Computed values

Within PET-OMAD-S (machine-learned potential), monoclinic Ca$_{4}$Cd$_{2}$AsPSb$_{2}$ [Cm] is found to have a modulus of rigidity (Hill average) of 21.36 GPa, a polycrystalline Young's modulus (Hill) of 54.91 GPa, a Γ-point frequency of the computational cell's topmost phonon branch of 254.3 cm⁻¹, an excess enthalpy over a mechanical mixture of Cmc21 Ca$_{2}$CdAsSb and Cmc21 Ca$_{2}$CdPSb of 1.126 meV/atom, a Poisson's ratio (Hill) of 0.285 and a polycrystalline longitudinal sound velocity of 3.919 km/s.
orthorhombic NiIn$_{2}$ [Fddd] was studied in PET-OMat-S (machine-learned potential), where its modulus of rigidity (Hill average) equals 27.51 GPa, its polycrystalline Young's modulus (Hill) equals 73.89 GPa, its Poisson's ratio (Hill) equals 0.343, its polycrystalline longitudinal sound velocity equals 3.684 km/s, its speed of sound (shear waves, polycrystal) equals 1.801 km/s and its Debye characteristic temperature from elastic data equals 226.4 K.
monoclinic Ag$_{3}$Al$_{5}$ [Cm] was studied in PET-OMat-S (machine-learned potential), where its modulus of rigidity (Hill average) equals 35.98 GPa, its polycrystalline Young's modulus (Hill) equals 94.30 GPa, its Poisson's ratio (Hill) equals 0.311, its polycrystalline longitudinal sound velocity equals 4.816 km/s, its speed of sound (shear waves, polycrystal) equals 2.524 km/s and its Debye characteristic temperature from elastic data equals 327.8 K.
Within MACE-MPA-0 (machine-learned potential), orthorhombic La$_{3}$YSb$_{3}$Bi [Immm] is found to have a modulus of rigidity (Hill average) of 29.73 GPa, a polycrystalline Young's modulus (Hill) of 74.26 GPa, a Γ-point frequency of the computational cell's topmost phonon branch of 136.9 cm⁻¹, an excess enthalpy over a mechanical mixture of I4/mmm La$_{4}$Sb$_{3}$Bi and I4/mmm Y$_{4}$Sb$_{3}$Bi of 12.12 meV/atom, a Poisson's ratio (Hill) of 0.249 and a polycrystalline longitudinal sound velocity of 3.697 km/s.
Within PET-MAD-S 1.6 (machine-learned potential), orthorhombic InGa$_{5}$P$_{6}$ [Pmm2] is found to have a modulus of rigidity (Hill average) of 45.88 GPa, a polycrystalline Young's modulus (Hill) of 114.5 GPa, a Poisson's ratio (Hill) of 0.248 and a Vickers hardness (empirical model) of 6.928 GPa.
triclinic InCrBF$_{6}$ [P1] was studied in DFT (PBEsol), where its modulus of rigidity (Hill average) equals 6.34 GPa, its polycrystalline Young's modulus (Hill) equals 16.30 GPa, its largest single-site spin moment (m$_{max}$) equals 3.065 μB and its Poisson's ratio (Hill) equals 0.286.
tetragonal Mg$_{2}$GeSe$_{4}$ [I$\bar{4}$2m] was studied in DFT (PBEsol), where its modulus of rigidity (Hill average) equals 10.50 GPa, its polycrystalline Young's modulus (Hill) equals 27.96 GPa, its c$_{11}$ equals 43.06 GPa, its c$_{12}$ equals 17.54 GPa and its c$_{13}$ equals 24.95 GPa.
orthorhombic Ba$_{2}$SrCaP$_{2}$O [Immm] was studied in HSE06 hybrid DFT, where its modulus of rigidity (Hill average) equals 33.84 GPa, its polycrystalline Young's modulus (Hill) equals 83.35 GPa, its excess enthalpy over a mechanical mixture of I4/mmm Ba$_{2}$Sr$_{2}$P$_{2}$O and I4/mmm Ba$_{2}$Ca$_{2}$P$_{2}$O equals 11.46 meV/atom, its Poisson's ratio (Hill) equals 0.232, its polycrystalline longitudinal sound velocity equals 4.797 km/s and its speed of sound (shear waves, polycrystal) equals 2.835 km/s.
Within PET-OMat-S (machine-learned potential), trigonal AuCu$_{5}$Sn$_{6}$ [P$\bar{3}$1m] is found to have a modulus of rigidity (Hill average) of 29.69 GPa, a polycrystalline Young's modulus (Hill) of 77.99 GPa, a c$_{11}$ of 104.8 GPa, a c$_{12}$ of 51.09 GPa, a c$_{13}$ of 51.09 GPa and a c$_{33}$ of 110.8 GPa.
monoclinic Zr$_{5}$TaRu$_{8}$AlGa [P2/m] was studied in PET-OMat-S (machine-learned potential), where its modulus of rigidity (Hill average) equals 87.80 GPa, its polycrystalline Young's modulus (Hill) equals 228.1 GPa, its Γ-point frequency of the computational cell's topmost phonon branch equals 296.1 cm⁻¹, its excess enthalpy over a mechanical mixture of P2/m Zr$_{5}$TaRu$_{8}$Ga$_{2}$ and P2/m Zr$_{5}$TaRu$_{8}$Al$_{2}$ equals -0.437 meV/atom, its Poisson's ratio (Hill) equals 0.299 and its polycrystalline longitudinal sound velocity equals 5.595 km/s.
Within PET-OMAD-S (machine-learned potential), monoclinic Ba$_{3}$Zn$_{2}$SnPb$_{3}$ [Cm] is found to have a modulus of rigidity (Hill average) of 16.48 GPa, a polycrystalline Young's modulus (Hill) of 40.98 GPa, a Γ-point frequency of the computational cell's topmost phonon branch of 146.3 cm⁻¹, a Poisson's ratio (Hill) of 0.243, a polycrystalline longitudinal sound velocity of 2.538 km/s and a speed of sound (shear waves, polycrystal) of 1.478 km/s.
tetragonal K$_{2}$CdGeS$_{4}$ [I$\bar{4}$2m] was studied in PET-OMat-S (machine-learned potential), where its modulus of rigidity (Hill average) equals 11.92 GPa, its polycrystalline Young's modulus (Hill) equals 30.66 GPa, its c$_{11}$ equals 40.43 GPa, its c$_{12}$ equals 12.93 GPa, its c$_{13}$ equals 7.71 GPa and its c$_{33}$ equals 85.50 GPa.
Within PET-OMat-S (machine-learned potential), monoclinic Cu$_{4}$PbGeS$_{4}$Se$_{2}$ [Cm] is found to have a modulus of rigidity (Hill average) of 21.88 GPa, a polycrystalline Young's modulus (Hill) of 58.61 GPa, a Γ-point frequency of the computational cell's topmost phonon branch of 317.3 cm⁻¹, an excess enthalpy over a mechanical mixture of Imm2 Cu$_{2}$GeS$_{2}$Se and Imm2 Cu$_{2}$PbS$_{2}$Se of 11.24 meV/atom, a Poisson's ratio (Hill) of 0.339 and a polycrystalline longitudinal sound velocity of 4.096 km/s.
monoclinic CaCdC$_{4}$N$_{4}$S$_{4}$ [C2] was studied in r2SCAN meta-GGA, where its modulus of rigidity (Hill average) equals 6.54 GPa, its polycrystalline Young's modulus (Hill) equals 17.07 GPa, its Poisson's ratio (Hill) equals 0.305, its polycrystalline longitudinal sound velocity equals 3.158 km/s, its speed of sound (shear waves, polycrystal) equals 1.672 km/s and its Debye characteristic temperature from elastic data equals 206.7 K.
Within DFT-LDA, trigonal Na$_{2}$TiF$_{6}$ [P$\bar{3}$1m] is found to have a modulus of rigidity (Hill average) of 26.98 GPa, a polycrystalline Young's modulus (Hill) of 70.77 GPa, a c$_{11}$ of 87.12 GPa, a c$_{12}$ of 42.63 GPa, a c$_{13}$ of 52.86 GPa and a c$_{33}$ of 95.94 GPa.
Within PET-OMat-S (machine-learned potential), orthorhombic CoNiIn$_{6}$ [Pmn2$_{1}$] is found to have a modulus of rigidity (Hill average) of 25.80 GPa, a polycrystalline Young's modulus (Hill) of 68.05 GPa, a Γ-point frequency of the computational cell's topmost phonon branch of 214.1 cm⁻¹, an excess enthalpy over a mechanical mixture of P42/mnm CoIn$_{3}$ and P42/mnm NiIn$_{3}$ of 0.003 meV/atom, a Poisson's ratio (Hill) of 0.319 and a polycrystalline longitudinal sound velocity of 3.524 km/s.